Calculations on an O atom (bonded to 1 In and 2 Ga; 2.77 Å from the defect) at interstitial H (charge +1; as a hydroxyl; nearest metals Ga at 2.4 Å, In at 2.5 Å, Ga at 2.5 Å, Ga at 2.8 Å and Ga at 3.0 Å) in amorphous In-Ga-Zn oxide (In:Ga:Zn = 2:3:1) with r2SCAN (remark: not checked against measurements; a learned potential made the glass; includes a lasting rearrangement of the glass; without the cell's charged background, about 0.2 eV higher per unit of positive charge; with the core hole its sign may differ) yield an initial-state O 1s binding-energy shift (relative to its element's mean in the defect-free film) of -0.01 eV and an initial-state O 1s binding-energy shift (relative to the same atom without the defect) of 0.02 eV.

With r2SCAN+rVV10 on r2SCAN geometries, we obtain for the recoil ejection of S from the surface of initially clean Mo(110) surface with S at a coverage of 3.6 × 10¹⁴ cm⁻² (T = 0 K, cell area A = 0.84 nm², outward recoil ⊥ surface, outermost S bound to 4 substrate Mo atoms) (remark: the same calculation in r2SCAN missed its lab check on differences between elements' cohesive energies) a frozen-atom removal energy (to take neutral S far away with every atom frozen) of 6.79 eV.

With TASK, we obtain for substitutional tin (Sn_Ga) near the interface in an amorphous HfO₂-on-InGa₃Zn₂O₈ stack, both layers amorphous (layer: amorphous InGa₃Zn₂O₈, distance from interface 2: 0.4 Å, bonded atoms: 4 O) (remark: one site in one model; the glass itself may hold the carrier; not converged with the cell's size; the same calculation in HSE06 missed its lab check) a transition level above valence band of amorphous InGa3Zn2O8 (+1/-1) of 2.65 eV.

Calculations on Ru substitution for Si at the (114)[11̄0] symmetric tilt GB in C11b-type WSi₂ (solute swapped for a Si atom 1.7 Å from the plane of the boundary, one per 0.82 nm² of boundary area) with r2SCAN (remark: not checked against measurements) yield a segregation energy from a substitutional site in bulk WSi2 (negative if bound) of -2.38 eV.

With r2SCAN+rVV10, we obtain for the band of the O-H stretch of weakly hydrogen-bonded OH bonded to Si (the lower in wavenumber of 2 such; 2 modes per cell) at the reacting site before the step O-H* + HfCp2Me2 → O-Hf(C5H5)2Me* + CH4 on Q³ α-cristobalite SiO₂(101) surface (4.9 SiOH nm⁻²) (slab model with a cell area of 1.6 nm²) (remark: not checked against measurements) an infrared intensity (per cell, field normal to the surface) of 35 km/mol.

With r2SCAN+rVV10, we obtain for SiI₄ adsorbate on a bare m-HfO₂(1̄11) slab (molecular adsorption, coverage 0.76 nm⁻²) (remark: at best metastable, as a reacted form is lower in r2SCAN+rVV10) a deformation energy of the surface of 0.10 eV, a deformation energy of the adsorbate of 0.03 eV, an interaction energy of the deformed adsorbate and surface of -1.23 eV, a nonlocal dispersion term of the adsorption energy of -0.63 eV, a zero-point energy change on adsorption of 0.01 eV and a highest harmonic wavenumber of the adsorbate of 417 cm-1.

Calculations on gaseous TeMe(NHtBu)⁺ (doublet, cation of: (tert-butylamido)(methyl)tellurium) with ωB97X-D3(BJ) (remark: the ion is at best metastable) yield a zero-point energy of 4.784 eV.

With r2SCAN, we obtain for a Ga dangling bond (backed by three As) with added F near the interface of HfO2 on GaAs(110) (0.9 Å into the GaAs from interface 2, the lower (110) face of GaAs against HfO2) (remark: one site in one model; the site was built around H, so may be tight; a lower structure may be missing; the passivant also bonds to other atoms; not checked against measurements) a binding energy (positive if bound) relative to interstitial F 6.7 Å into the GaAs (Fermi level at the VBM of GaAs) of 2.09 eV, a binding energy (positive if bound) relative to interstitial F 6.7 Å into the GaAs (Fermi level at mid-gap of GaAs) of 2.09 eV and a binding energy (positive if bound) relative to interstitial F 6.7 Å into the GaAs (Fermi level at the CBM of GaAs) of 2.05 eV.

With DD-r2SCAN, we obtain for Fe on Ga's site next to In on Ga's site in wurtzite GaN (P63mc) (net spin 4 μB at charge +1 and 5 μB at charge 0) a mass-weighted displacement ΔQ between the charge states (+1/0) of 0.95 amu^½ Å and a largest displacement of an atom between the charge states (+1/0) of 0.07 Å.

With r2SCAN, we obtain for cleavage through a sheet of Ta on Mo sites in the (001) plane of MoSi2 (I4/mmm) (C11b structure, 2.44 Ta per nm² or 1 per 4 primitive cells of the plane, neutral cell, cut between atomic planes 1.33 Å apart, with Si outermost on both sides) a rigid separation energy (at a rigid opening of 2.2 Å) of 4.655 J/m² and a rigid separation energy (rigidly separated, far apart) of 5.014 J/m².

With ωB97M-V/C-PCM//B3LYP-D4 with no outer waters, we obtain for the aqueous half-reaction [WO2F2(H2O)2] + H⁺ + e⁻ ⇌ [WOF2(OH)(H2O)2] (remark: the same calculation in ωB97M-V/SMD missed its lab check) a standard reduction potential vs SHE of -0.46 V.

With harmonic transition-state theory on RPBE//rev-vdW-DF2, we obtain for the loss of one H atom from adsorbed RuH₂(PF₃)₄ to the Al/Ru-terminated RuAl(110) surface, leaving RuH(PF₃)₄* and H* (remark: a pose with a barely broken bond is lower; an earlier saddle may be higher; further bonds break past the saddle; the reactant is unbound in this method, so this means little) a log10 of the forward rate constant in s⁻¹ (200 °C) of 11.2, a log10 of the forward rate constant in s⁻¹ (300 °C) of 11.5 and a log10 of the forward rate constant in s⁻¹ (400 °C) of 11.7.

With r2SCAN+rVV10//rev-vdW-DF2, we obtain for the bond-breaking step RuCl₂(CO)₃* → RuCl(CO)₃* + chlorine adatom on ruthenium (0001) with a preadsorbed NH density of 7.9 nm⁻² (periodic surface cell of 1.02 square nanometres) (remark: the same calculation in rev-vdW-DF2 missed its lab check on clean surfaces' barriers; the layer rearranges into a higher form than its reference, and a lower one may exist; the barrier may be too high, as the path starts above the reactants' lowest state) an activation barrier from the adsorbed reactant of 0.77 eV.

Calculations on a surface Ta atom (bonded to 5 N and H, and to C of the adsorbate; 0.7 Å below the adsorbate-free surface's top heavy atom; one of 2 alike) beside intact adsorbed InMe3 on TaN(100) (cubic, clean, distorted) (at a coverage of 0.65/nm²) with r2SCAN+rVV10 (remark: the thin slab distorts; the surface is metastable, as it has a lower form; at best metastable, as a reacted form is lower) yield a shortest bond length Ta-N of 2.18 Å, a longest bond length Ta-N of 2.35 Å, a bond length Ta-H of 2.27 Å and a bond length Ta-C (to the adsorbate) of 2.67 Å.

Calculations on a surface Al atom (bonded to 5 O; 2.4 Å below the adsorbate-free surface's top heavy atom) beside intact adsorbed MeOH on bare a-Al₂O₃ (at a coverage of 0.90/nm²) with r2SCAN ΔSCF on r2SCAN+rVV10 geometries (remark: one small patch, and a learned potential made the glass; at best metastable, as a reacted form is lower) yield a core-level Al 2p3/2 binding-energy shift (relative to the substrate's own line) of 0.28 eV, an initial-state part of the Al 2p3/2 shift (relative to the substrate's own line) of 0.14 eV and a final-state (screening) part of the Al 2p3/2 shift (relative to the substrate's own line) of 0.14 eV.

Calculations on Hf₀.₂₅Zr₀.₇₅O₂:Y (6.25 cat%) in the monoclinic P21/c phase with compensating V_O on 1.56% of sites (fully relaxed Zr₂₃Hf₇Y₂O₆₃ supercell, one special quasi-random structure) with PBEsol (remark: not checked against measurements) yield an energy relative to the polar Pca21 phase of -45.9 meV per formula unit.

With optB86b-vdW, we obtain for a bilayer of GaSe-type In2SeTe (Se-In-In-Te from the bottom) in AbbA CbbC stacking (sites lettered from the bottom, anions in capitals) (remark: not checked against measurements) a valence band maximum relative to the vacuum above of -5.224 eV and a conduction band minimum relative to the vacuum above of -4.474 eV.

With HSE06 on r2SCAN geometries, we obtain for C-site Ge impurity at the 30-degree Shockley partial dislocation in carbon (#227) (Burgers vector 1/6⟨112⟩, line along ⟨110⟩, glide plane (111), core structure: glide set, with its core atoms paired along the line, one defect per 10.1 Å of line) (remark: not checked against measurements) a most stable charge state (at the core, Fermi level at mid-gap) of 0.00 e, a most stable charge state (in the bulk, Fermi level at mid-gap) of 0.00 e and a transition level above the bulk valence band (0/-2, at the core) of 4.28 eV.

Calculations on an H atom (of a hydroxyl; nearest O at 0.973 and 2.11 Å; its O has Zn at 1.98 Å (which has 4 O), In at 2.10 Å (5 O)) at interstitial H (charge +1; as a hydroxyl; nearest metals Zn at 2.4 Å, In at 2.6 Å, In at 2.7 Å, In at 2.8 Å and In at 3.4 Å) in amorphous In-Ga-Zn oxide (In:Ga:Zn = 3:1:1) with HSE06 on r2SCAN geometries (remark: such values missed their lab check, which had only other elements; a learned potential made the glass) yield a quadrupole coupling C_Q of ²H of 0.275 MHz and a field-gradient asymmetry η of 0.09.

Calculations on gaseous MnOF2 (name: difluorooxomanganese) with binary-encounter-Bethe (BEB) theory on Hartree-Fock orbitals with an ωB97M-V threshold (remark: not checked against measurements; its ionization threshold is unsure) yield an electron-impact ionization rate coefficient (Maxwellian electrons, kT = 2 eV) of 1.7e-17 m³/s.

Calculations on the bond-breaking step O₃* → O₂* + oxygen adatom on rhodium (211) with a preadsorbed CH₂CHCH₂ density of 2.8 nm⁻² (periodic surface cell of 1.07 square nanometres) with harmonic transition-state theory on rev-vdW-DF2 (remark: this method missed its lab check on clean surfaces' barriers; an adsorbed state may be short-lived; it may split as it lands; the layer rearranges into a higher form than its reference, and a lower one may exist; no saddle, as the path falls straight to the products) yield a log10 of the forward rate constant in s⁻¹ (200 °C) of 13.0, a log10 of the forward rate constant in s⁻¹ (300 °C) of 13.1 and a log10 of the forward rate constant in s⁻¹ (400 °C) of 13.1.

With HSE06 on r2SCAN geometries, we obtain for an O atom (bonded to 4 In at 2.11 to 2.24 Å) in amorphous In-Ga-Zn-O (In:Ga:Zn = 10:1:1) (quenched structure 7, no defects) (remark: such values missed their lab check; a learned potential made the glass) a quadrupole coupling C_Q of ¹⁷O of -2.58 MHz.

With r2SCAN, we obtain for an O atom (bonded to 1 In, 2 Ga and 1 Zn; 3.74 Å from the defect) at an O vacancy (charge +2; the missing O was bonded to 3 Ga; nearest metals Ga at 1.6 Å, Ga at 2.1 Å, Ga at 2.7 Å, Ga at 2.7 Å and In at 3.2 Å) in a-InGaZnO₄ model prepared by cooling at 3 K/ps (remark: such values missed their lab check; a learned potential made the glass; includes a lasting rearrangement of the glass) a quadrupole coupling C_Q of ¹⁷O of -2.98 MHz and a field-gradient asymmetry η of 0.57.

Calculations on a C atom (bonded to H and 2 C, and to Ni of the surface) of intact adsorbed CoCp2 on pristine (010) facet of Pnma NiSi (smallest lattice constant b) (at a coverage of 0.89/nm²) with r2SCAN ΔSCF on r2SCAN+rVV10 geometries (remark: not checked against measurements; the thin slab distorts; the surface is metastable, as it has a lower form; partly dissociated, with a bond stretched by over 18%; a bond of the surface opens) yield a core-level C 1s binding-energy shift (relative to C bonded to 4 H in gaseous CH4, after adding the adsorbate-free surface's work function) of -1.94 eV, an initial-state part of the C 1s shift (relative to C bonded to 4 H in gaseous CH4, after adding the adsorbate-free surface's work function) of 2.23 eV and a final-state (screening) part of the C 1s shift (relative to C bonded to 4 H in gaseous CH4, after adding the adsorbate-free surface's work function) of -4.17 eV.